Simulation summary

1. gaseous WH2⁻, sextet, anion of: tungsten dihydride: r2SCAN-D4//ωB97X-D3(BJ) ΔEel(sextet → quartet) 0.29 eV
2. gaseous Fe(OAc)2⁺, sextet, cation of: bis(acetato)iron: r2SCAN-D4//ωB97X-D3(BJ) ΔEel(sextet → quartet) 0.12 eV
3. gaseous Fe(acac), name: (acetylacetonato)iron: B2GP-PLYP-D3(BJ)//ωB97X-D3(BJ) (remark: a ground state's spin is unsure) ΔEel(sextet → quartet) 0.45 eV
4. gaseous Fe(dmbd)⁻, sextet, anion of: (2,3-dimethylbutadiene)iron: ωB97M-V//ωB97X-D3(BJ) (remark: the quartet is spin-contaminated, so the true gap may differ much; a ground state's spin is unsure; the ion may have a lower form) ΔEel(sextet → quartet) -0.08 eV
5. gaseous FeOF2⁻, sextet, anion of: difluorooxoiron: B2GP-PLYP-D3(BJ)//ωB97X-D3(BJ) (remark: the quartet is spin-contaminated, so the true gap may differ much) ΔEel(sextet → quartet) 0.73 eV
6. gaseous WH2⁺, sextet, rearranged, cation of: tungsten dihydride: B2GP-PLYP-D3(BJ)//ωB97X-D3(BJ) ΔEel(sextet → quartet) 0.21 eV
7. gaseous CoOI2, name: diiodooxocobalt: r2SCAN-D4//ωB97X-D3(BJ) (remark: a ground state's spin is unsure; an electronic state is unsure) ΔEel(sextet → quartet) -0.56 eV
8. gaseous FeCl2(CO)⁺, sextet, cation of: carbonyldichloroiron: PBE0-D3(BJ)//ωB97X-D3(BJ) ΔEel(sextet → quartet) 0.51 eV
9. gaseous Mo(dmae), name: (2-dimethylaminoethoxo)molybdenum: r2SCAN-D4//ωB97X-D3(BJ) (remark: the quartet is spin-contaminated, so the true gap may differ much) ΔEel(sextet → quartet) 0.78 eV
10. gaseous CoCl2(NH2)⁺, sextet, cation of: amidodichlorocobalt: B2GP-PLYP-D3(BJ)//ωB97X-D3(BJ) (remark: the quartet is spin-contaminated, so the true gap may differ much) ΔEel(sextet → quartet) 0.50 eV
11. gaseous ReCl3⁻, sextet, anion of: rhenium trichloride: r2SCAN-D4//ωB97X-D3(BJ) (remark: a ground state's spin is unsure; the ion may have a lower form) ΔEel(sextet → quartet) 0.11 eV
12. gaseous MoH(CO), name: carbonylhydridomolybdenum: r2SCAN-D4//ωB97X-D3(BJ) ΔEel(sextet → quartet) 0.10 eV